Simulation summary

[r2SCAN] NaLi2TlF6 (R3): electric field gradient V_zz at Na = 0.63 ×10²¹ V/m², asymmetry parameter η of the Na EFG tensor = 0.00, magnitude of e²qQ/h at the Na site = 1.59 MHz, Na NQR frequency ν_NQR (highest line) = 0.793 MHz, electric field gradient V_zz at Tl = 8.37 ×10²¹ V/m², asymmetry parameter η of the Tl EFG tensor = 0.00
[r2SCAN] MgNbIr2 (P4/mmm): electric field gradient V_zz at Mg = -0.15 ×10²¹ V/m², asymmetry parameter η of the Mg EFG tensor = 0.00, magnitude of e²qQ/h at the Mg site = 0.722 MHz, Mg NQR frequency ν_NQR (highest line) = 0.217 MHz, electric field gradient V_zz at Nb = -0.93 ×10²¹ V/m², asymmetry parameter η of the Nb EFG tensor = 0.00